We ran ωB97M-V//r2SCAN+rVV10 on ZrCl4 on hydroxylated wurtzite ZnO(0001) (5.6 bridging OH/nm²) (coverage 0.92 per nm², intact) (remark: not checked against measurements; the slab has an unscreened polarization field; a bond of the surface opens) and found that its adsorbate binding energy Eb (more negative = stronger binding) is -3.97 eV.
We ran HSE06-D3//r2SCAN+rVV10 on HNEt2 adsorbed on α-quartz SiO2(0001) with 9.7 geminal silanols per nm² (coverage 0.70 per nm², intact) (remark: the same calculation in r2SCAN+rVV10 missed its lab check; at best metastable, as a reacted form is lower in r2SCAN+rVV10) and found that its adsorbate binding energy Eb (more negative = stronger binding) is -0.78 eV.
We ran r2SCAN+rVV10 on SiMe3(OEt) adsorbed on bare Co(0001) (coverage 0.68 per nm², intact) (remark: this method missed its lab check) and found that its adsorbate binding energy Eb (more negative = stronger binding) is -0.92 eV.
When (3-aminopropyl)triethoxysilane adsorbed on amorphous HfO2 with 6.7 OH per nm² (coverage 0.42 per nm², intact) is calculated with RPBE-D3//r2SCAN+rVV10 (remark: not checked against measurements; one small patch, and a learned potential made the glass), the adsorbate binding energy Eb (more negative = stronger binding) is -1.99 eV.
We ran ωB97M-V//r2SCAN+rVV10 on Si(OEt)4 adsorbed on bare β-Ga2O3(010) (coverage 0.73 per nm², intact) (remark: not checked against measurements; the surface is metastable, as it has a lower form; a bond of the surface opens) and found that its adsorbate binding energy Eb (more negative = stronger binding) is -3.80 eV.
We ran rev-vdW-DF2 on SiHF3 surface species on a NiSi2(111) slab with silicon termination (remark: this method missed its lab check) and found that its adsorption energy ΔE_ads (exothermic negative) is -0.20 eV and its formation energy E_f with respect to gaseous HF, SiH4 and H2 is -4.11 eV.
We ran r2SCAN+rVV10 on AlMe3 adsorbed on Ge(100)-(2×1), with one SH and one H on each dimer, and every SH on the same side of the row (coverage 0.78 per nm², intact) (remark: not checked against measurements; counts from the monomer, though the vapour can be largely dimers; at best metastable, as a reacted form is lower in r2SCAN+rVV10) and found that its adsorbate binding energy Eb (more negative = stronger binding) is -0.79 eV.
When SiH2Cl2 adsorbed on bare α-Al2O3(0001) (coverage 0.73 per nm², intact) is calculated with r2SCAN+rVV10 (remark: not checked against measurements; at best metastable, as a reacted form is lower in r2SCAN+rVV10), the adsorbate binding energy Eb (more negative = stronger binding) is -0.93 eV.
When SiMe3(NHSiMe3) adsorbed on Si(111), with one CH3 on each top Si atom (coverage 0.87 per nm², intact) is calculated with r2SCAN+rVV10 (remark: not checked against measurements), the adsorbate binding energy Eb (more negative = stronger binding) is -0.43 eV.
When CH3C(CH2)OH adsorbed on Ni/Si-terminated NiSi(111) is calculated with r2SCAN+rVV10//rev-vdW-DF2 (remark: the same calculation in rev-vdW-DF2 missed its lab check), the adsorption energy ΔE_ads (exothermic negative) is -2.09 eV and the formation energy E_f with respect to gaseous CH4, H2O and H2 is 1.64 eV.
When H2S on dimer-reconstructed diamond(100) (2×1) with a single H on each dimer atom (coverage 0.99 per nm², intact) is calculated with RPBE-D3//r2SCAN+rVV10 (remark: not checked against measurements), the adsorbate binding energy Eb (more negative = stronger binding) is -0.17 eV.
We ran ωB97M-V//r2SCAN+rVV10 on H2S on a-Si3N4 with 4.3 F and 4.3 NH per nm² (coverage 0.86 per nm², intact) (remark: not checked against measurements; one small patch, and a learned potential made the glass; the surface is metastable, as it has a lower form) and found that its adsorbate binding energy Eb (more negative = stronger binding) is -0.39 eV.